Computed values

Formula	Symmetry	Theory	Result	expt.
RbGaS2	C2/c	r2SCAN+rVV10	theoretical density 3.51 g cm⁻³; E_compound − E_competing phases -83 meV atom⁻¹; energy of cohesion 3.76 eV atom⁻¹	-
tetragonal TlCdPt₄B₂	I4̄2m	DFT-PBEsol	theoretical density 12.42 g cm⁻³; E_compound − E_competing phases 96 meV atom⁻¹; density of states at the Fermi level 0.17 per eV per atom	-
orthorhombic MnWB	Pnma	DFT-r2SCAN	theoretical density 12.99 g cm⁻³; E_compound − E_competing phases 4 meV atom⁻¹; energy of cohesion 6.15 eV atom⁻¹; density of states at the Fermi level 0.30 per eV per atom	-
MgCdSn2P4	I-4	r2SCAN+rVV10	theoretical density 4.14 g cm⁻³; E_compound − E_competing phases -1 meV atom⁻¹; energy of cohesion 3.32 eV atom⁻¹	-
MgCN2	R-3m	r2SCAN+rVV10	theoretical density 2.48 g cm⁻³; E_compound − E_competing phases -324 meV atom⁻¹; energy of cohesion 5.57 eV atom⁻¹	-
rhombohedral Ta₂MnLiO₆	R3	DFT-r2SCAN	theoretical density 7.79 g cm⁻³; E_compound − E_competing phases 98 meV atom⁻¹; energy of cohesion 6.45 eV atom⁻¹; density of states at the Fermi level 0.22 per eV per atom	-
cubic GeTe	Fm-3m	DFT-r2SCAN	theoretical density 6.23 g cm⁻³; E_compound − E_competing phases 70 meV atom⁻¹; energy of cohesion 3.07 eV atom⁻¹	density 6.14 g/cm³ (halite); GeTe (R3m): cohesive energy 589 kJ/mol (heats of formation)
Ta2SiB2	Pmmn	DFT-r2SCAN	theoretical density 11.95 g cm⁻³; E_compound − E_competing phases 30 meV atom⁻¹; energy of cohesion 7.24 eV atom⁻¹; density of states at the Fermi level 0.18 per eV per atom	-
Co2AlSi3	Pn-3m	DFT-r2SCAN	theoretical density 4.88 g cm⁻³; E_compound − E_competing phases 40 meV atom⁻¹; energy of cohesion 4.87 eV atom⁻¹; density of states at the Fermi level 0.37 per eV per atom	-
tetragonal In₂SbP	I4̄2d	r2SCAN+rVV10	theoretical density 5.35 g cm⁻³; E_compound − E_competing phases 22 meV atom⁻¹; energy of cohesion 3.16 eV atom⁻¹	-
rhombohedral GaLaO₃	-	DFT-r2SCAN	theoretical density 7.23 g cm⁻³; E_compound − E_competing phases -15 meV atom⁻¹; energy of cohesion 6.02 eV atom⁻¹	GaLaO3 (perovskite, Pnma): density 7.208 g/cm³ (from unit-cell volume)
rhombohedral Fe₁₆NaGe₇O₃₂	R3m	r2SCAN+U	theoretical density 5.29 g cm⁻³; E_compound − E_competing phases 33 meV atom⁻¹	-